Simulation summary

* interstitial O in amorphous In-Zn-O with an In/Zn atomic ratio of 1/2, at a site where it rests at charge 0 as a peroxide ion, with O bonded to In at 2.18 Å, In at 2.23 Å, In at 2.32 Å, and O bonded to Zn at 2.02 Å, Zn at 2.05 Å, Zn at 2.27 Å: DFT-r2SCAN (remark: a learned potential made the glass; not checked against measurements, and a related check on crystals missed; a single hole may be bound too weakly; one site in one model; a lower form exists; includes a lasting rearrangement of the glass; a lower form of another sort isn't counted) transition level below conduction band (-1/-2) 0.72 eV, transition level above valence band (-1/-2) 0.10 eV
* amorphous Ga-Zn oxide (Ga:Zn = 1:1), Zn atom (bonded to 4 O; 3.80 Å from the defect) at an O vacancy (charge +2; the missing O was bonded to 1 Ga and 2 Zn; nearest metals Zn at 1.9 Å, Ga at 2.4 Å, Zn at 2.4 Å, Ga at 2.7 Å and Zn at 2.8 Å): HSE06 on r²SCAN geometries (remark: such values missed their lab check; a learned potential made the glass) quadrupole coupling C_Q of ⁶⁷Zn 23.3 MHz
* NH3/Rh(111) precovered with hfac at a density of 1.3 nm⁻², 1.57 nm² cell, hfac: hexafluoroacetylacetonate: rev-vdW-DF2 shortest bond from adsorbate N to surface Rh 2.12 Å, longest N-H bond length within the adsorbate 1.03 Å
* adsorbate-free Ir(111), W atom (in Cl4W; bonded to 4 Cl, and to 2 Ir of the surface) of the adsorbed product of the step WCl5 → WCl4* + Cl*, 0.98 nm⁻² coverage: RPBE ΔSCF on r²SCAN+rVV10 geometries (remark: its lab check passed, but had no case like this; its calibration, in a metal, may not carry over; the product may have lower forms; about the mean of a spin-split line; less sure for a transition metal in a compound) core-level W 4f7/2 binding energy (from the Fermi level, calibrated to one measured line) 32.39 eV
* α-cristobalite SiO2(101) at a coverage of 4.9 NH2 nm⁻², band of the rock of NH2 bonded to Hf and Si (one mode per cell) at the reacting site after the step N-H* + Hf(NEtMe)4 → N-Hf(NEtMe)3* + HNEtMe, cell area 1.6 nm²: rev-vdW-DF2 (remark: not checked against measurements; one of several forms of this termination; the product may have lower forms; less sure, as it couples to atoms that were held) infrared intensity (per cell, field normal to the surface) 1.5 km/mol
* adsorbate-free Pt(111), surface Pt atom (bonded to 9 Pt, and to N of the adsorbate; 0.2 Å above the adsorbate-free surface's top heavy atom; one of 2 alike) beside the adsorbed product of the step SiMe3* → SiMe2* + Me* (earlier: SiMe3(NMe2) dissociates at its bond to NMe2), 0.94 nm⁻² coverage: r²SCAN ΔSCF on r²SCAN+rVV10 geometries (remark: its lab check passed, but had no case like this; the program warned about the relaxation's electronic state; the product may have lower forms) core-level Pt 4f7/2 binding energy (from the Fermi level, calibrated to one measured line) 71.36 eV, core-level Pt 4f7/2 binding-energy shift (relative to the substrate's own line) 0.29 eV, initial-state part of the Pt 4f7/2 shift (relative to the substrate's own line) 0.09 eV, final-state (screening) part of the Pt 4f7/2 shift (relative to the substrate's own line) 0.20 eV
* near-interfacial O_i defect in the SiO2-on-4H-SiC(11-20) structure, a-SiO2, 0.4 Å from interface 2, bonding 1 C + 2 Si (charge 0) / 2 Si (charge -2): DFT-r2SCAN (remark: one site in one model; shallow levels aren't counted; its rebonding leaves an atom further out short of a bond; its depth differs with its charge) stable charge with the Fermi level at the VBM of 4H-SiC 0.00 e, stable charge with the Fermi level at the CBM of 4H-SiC -2 e
* step SiH4* + F* → SiH3* + HF* on ZrSi2(021) in the setting with c < a < b, Si-terminated: harmonic transition-state theory on r²SCAN+rVV10//rev-vdW-DF2 (remark: the same calculation in rev-vdW-DF2 missed its lab check on barriers; only an estimate, as no saddle converged) log10 of the forward rate constant in s⁻¹ (200 °C, per site at unit coverages) 1.9, log10 of the forward rate constant in s⁻¹ (300 °C, per site at unit coverages) 3.7, log10 of the forward rate constant in s⁻¹ (400 °C, per site at unit coverages) 5.0, log10 of the backward rate constant in s⁻¹ (300 °C, per site at unit coverages) 6.2
* amorphous In-Ga-Zn-O (In:Ga:Zn = 1:1:2), O atom (neighbours In at 2.04 Å (which has 5 O), In at 2.12 Å (6 O), In at 2.23 Å (6 O), Zn at 2.25 Å (5 O); 3.05 Å from the defect) at an O vacancy (charge +2; the missing O was bonded to 2 In, 1 Ga and 1 Zn; nearest metals In at 2.3 Å, Zn at 2.5 Å, Ga at 2.8 Å, In at 2.8 Å and Ga at 3.0 Å), broadened by 1 eV, energy scale aligned to the experimental peak of ZnO: r²SCAN with a full core hole (remark: not checked against measurements; a learned potential made the glass) peak cross-section of the O K-edge absorption (1st of 2 peaks) 0.89 Mb, peak cross-section of the O K-edge absorption (2nd of 2 peaks) 0.78 Mb
* CHCHC on the (0001) surface of ruthenium precovered with 9.8 oxygen atoms per nm², surface cell area 1.02 nm²: rev-vdW-DF2 shortest bond from adsorbate C to surface Ru 1.98 Å, longest C-C bond length within the adsorbate 1.43 Å, C-H bond length within the adsorbate 1.10 Å
* the gas-phase reaction ZnMe(OSiMe3) → ZnMe + OSiMe3: a collision-limit estimate on PBE0-D3(BJ) (remark: not checked against measurements) log10 of an upper bound on the high-pressure rate constant in s⁻¹ (400 °C) -15.1
* a free-standing (100) film of 6 cation layers cut from β (C2/m) Ga2O3, indexed on a 12.2 × 3.0 × 5.8 Å cell, 2×1 cell, with 5 H2O taken up on each face per 35 Å² cell: r²SCAN+rVV10 (remark: not checked against measurements; some molecules are loosely bound and turn easily; sensitive to the arrangement of H; the k-mesh can miss a band edge) ionisation energy (face with the higher vacuum level) 5.76 eV, ionisation energy (face with the lower vacuum level) 5.70 eV, electron affinity (face with the higher vacuum level) 2.62 eV, electron affinity (face with the lower vacuum level) 2.57 eV, calculated band gap (counting any surface states) 3.1 eV
* amorphous In-Ga-Zn oxide (In:Ga:Zn = 3:2:1), O atom (bonded to 2 In and 1 Ga; 3.64 Å from the defect) at interstitial H (charge -1; as H on metal; nearest metals Zn at 1.6 Å, In at 1.9 Å, In at 2.8 Å, Ga at 3.1 Å and In at 3.4 Å): DFT-r2SCAN (remark: such values missed their lab check; a learned potential made the glass; usually not the lowest form at this charge; includes a lasting rearrangement of the glass) quadrupole coupling C_Q of ¹⁷O 4.98 MHz, field-gradient asymmetry η 0.40
* the reaction HCOOH* → HCO* + OH* on Mo(321) precovered with 2.7 CH2CHCH2 per nm², 1.11 nm² cell: r²SCAN+rVV10//rev-vdW-DF2 (remark: the same calculation in rev-vdW-DF2 missed its lab check on clean surfaces' barriers; any barrier to entering the layer is left out) energy of the transition state relative to the gas-phase reactant -1.59 eV
* perovskite-type SrTiO3 in which barium replaces 4 of the strontium atoms in 8 formula units, one quasi-random cell, (110) film at 0% biaxial strain, space group Cc: DFT-PBEsol (remark: not checked against measurements; for one orientation of the dopants) strain energy relative to the stress-free cell -0.2 meV per formula unit, mean in-plane stress (positive if tensile) 0.1 GPa
* reaction MoH2Cp2* → MoH2(cyclo[CCHCHCHCH])(Cp)* + H* on Si-terminated tetragonal MoSi2(112) precovered with 19.4 Mo per nm², surface cell area 1.65 nm²: r²SCAN+rVV10//rev-vdW-DF2 (remark: the same calculation in rev-vdW-DF2 missed its lab check on clean surfaces' barriers; an adsorbate's ring lies on the surface, and has nearly left its metal; an adsorbed state may be short-lived) activation barrier from the adsorbed reactant 0.45 eV
* amorphous In-Ga-Zn oxide (In:Ga:Zn = 1:2:1), H on metal at interstitial H (charge -1): HSE06 on r²SCAN geometries (remark: such values missed their lab check, which had only other elements; a learned potential made the glass; most sites include a lasting rearrangement of the glass; most sites probably have a lower form) size of the quadrupole coupling C_Q of ²H (mean over the 3 sites where it's bonded to 1 In) 0.059 MHz, size of the quadrupole coupling C_Q of ²H (mean over the 3 sites where it's bonded to 1 In and 1 Ga) 0.080 MHz
* Mg ad-cluster of 3 atoms on Ta(110), most stable configuration found, no reaction with the surface: r²SCAN+rVV10 (remark: this method missed its lab check) binding energy per atom against isolated adatoms (positive if bound) -0.05 eV, energy to detach one atom as an isolated adatom -0.09 eV, energy per atom relative to the bulk metal -0.49 eV, binding energy per atom against free atoms (positive if bound) 2.31 eV
* gallium arsenide, substitutional W on the Ga site, lowest-energy configuration for each charge state: DFT-r2SCAN relaxation volume (charge -1, Fermi level at the valence band top) 2.9 Å³, relaxation volume (charge -1, Fermi level at the conduction band bottom) -14.8 Å³, slope of the formation energy with tensile biaxial strain in the (001) plane (charge -1, Fermi level at the valence band top) -15 meV/%, slope of the formation energy with tensile strain under uniaxial stress along [110] (charge -1, Fermi level at the valence band top) -7 meV/%
* thermal ALD of W on W(110) from WCl5, then H2, doses: 10 Pa for 2 s then 100 Pa for 10 s, with 5 s purges: a mean-field microkinetic model on RPBE//rev-vdW-DF2 (worse than guessing on published processes) (remark: this model missed its lab check; depends on steps whose barriers are unknown; no growth of W; that may be false, as this functional puts deposition too far uphill) net W growth per cycle (100 °C) 0.00 atoms/nm², net W growth per cycle (200 °C) 0.00 atoms/nm², net W growth per cycle (300 °C) 0.037 atoms/nm²
* C (Fd-3m), Mg on C's site next to interstitial H, charge -1, Cs symmetry, local vibrational mode: the highest of 4, mainly a stretch of C-H: DFT-r2SCAN (remark: may depend on the cell's size and k-points) share of the mode's kinetic energy (on the defect's H) 0.95, share of the mode's kinetic energy (on a C 1.03 Å from the defect's H) 0.05, angle of the motion from a ⟨111⟩ direction (for the defect's H) 5 degrees
* alpha-alumina (No. 167), substitutional Tc on the Al site, charge +1, spin 3/2, about C3 symmetry, nucleus: Al with 6 O at 1.82 to 2.05 Å, 2.72 Å from the atom with the most spin: DFT-HSE06 (remark: the isotropic part lacks core polarization) isotropic ²⁷Al hyperfine coupling a 0.32 MHz, axial ²⁷Al hyperfine coupling b (A∥ = a + 2b) 0.76 MHz
* Ni2Al3 (No. 164), Ti diffusing by the vacancy mechanism, substitutional on the Al site, paired with V_Al: PBEsol on r²SCAN geometries (remark: not checked against measurements; an upper bound; activation energies built on it missed their lab check) migration barrier (within the (001) plane) 0.72 eV, upper bound on the migration barrier (in all three dimensions) 1.06 eV, top of the highest hop in which the guest moves (above the lowest guest-vacancy pair) 0.61 eV
* single Ag atom adsorbed on clean InAs(110): r²SCAN+rVV10 distance to the nearest As atom (at the easiest hop's saddle) 2.67 Å, height above the clean surface's outermost atom (at the easiest hop's saddle) 0.25 Å, Bader charge (at the easiest hop's saddle) 0.00 e, magnitude of its Hirshfeld spin moment (at the easiest hop's saddle) 0.23 μB